Calculated properties

| crystal | case | theory | remark | ¹⁷O NMR quadrupolar coupling parameter C_Q [MHz] |
|---|---|---|---|---|
| InGaZnO₄ (amorphous) | O atom (bonded to 2 In, 1 Ga and 1 Zn; 2.93 Å from the defect) at an O vacancy (charge 0; the missing O was bonded to 3 In and 1 Ga; nearest metals In at 1.5 Å, In at 2.1 Å, Ga at 2.5 Å, In at 2.8 Å and Ga at 3.5 Å) | HSE06 on r²SCAN geometries | such values missed their lab check; a learned potential made the glass | 4.71 |